K2Be2AsP (space group P-6m2); PET-OMAD-S (machine-learned potential); cell volume per atom 21.2 Å3/atom
SnGe3Se4 (space group C2/m, monoclinic); DFT-r2SCAN; cell volume per atom 23.5 Å3/atom
TaNbCN (space group P-6m2), -2% biaxial strain in the (0001) plane; DFT-PBEsol; cell volume per atom 10.6 Å3/atom
intermetallic Mo6PtAl (space group Pm-3, cubic), +3% uniaxial deformation along [110]; DFT-PBEsol; cell volume per atom 15.3 Å3/atom
SnGe3 (space group R3m), -1% biaxial strain in the (11-20) plane; PBE+D3(BJ); cell volume per atom 25.9 Å3/atom
intermetallic Li2PtIn (space group F-43m, cubic); DFT-PBE; cell volume per atom 16.3 Å3/atom
Zn5S3Se2 (space group R3m, rhombohedral), -2.4% uniaxial deformation along [1-100]; Stillinger-Weber (force field); cell volume per atom 20.9 Å3/atom
CuCr4AlTe8 (copper chromium aluminum telluride) (space group F-43m, cubic), -2.4% uniaxial deformation along [110]; DFT-PBE; cell volume per atom 26.1 Å3/atom